Computed values

- LiGaSSe in No. 160: v2-sregTM density of states within about 0.2 eV of the Fermi level 0.080 states/eV per atom
- CaAgGa₂Si in No. 44: LDA density of states within about 0.2 eV of the Fermi level 0.212 states/eV per atom
- Si₃Ge in No. 225: LDA (remark: doubtful: the k-mesh, or the interpolation on it, may be too coarse) density of states within about 0.2 eV of the Fermi level 0.448 states/eV per atom, mean Fermi velocity 14.44 10⁵ m/s
- ZrNbSi₂Sb₂ in No. 99: HSE06 density of states within about 0.2 eV of the Fermi level 0.226 states/eV per atom, shear modulus (Hill average) 103.2 GPa, Young's modulus (Hill average) 245.9 GPa, elastic constant C11 233.7 GPa, elastic constant C12 74.38 GPa, elastic constant C13 78.88 GPa
- Al₃GaN₂As₂ in No. 38: PBEsol density of states within about 0.2 eV of the Fermi level 0.188 states/eV per atom
- Ta₃Nb₄ in No. 139, +1.5% (110) biaxial strain, out-of-plane dimension fixed: PBEsol density of states within about 0.2 eV of the Fermi level 1.518 states/eV per atom, energy relative to the unstrained cell 9.824 meV/atom, mean in-plane stress, positive in tension 5.793 GPa
- TiMo₄AlC₂ in No. 187: WC density of states within about 0.2 eV of the Fermi level 0.634 states/eV per atom
- Ge₄C in No. 160, under biaxial strain of +3% in the (0001) plane: GFN1-xTB (tight binding) density of states within about 0.2 eV of the Fermi level 0.144 states/eV per atom, energy relative to the unstrained cell 15.96 meV/atom, mean in-plane stress, positive in tension 4.406 GPa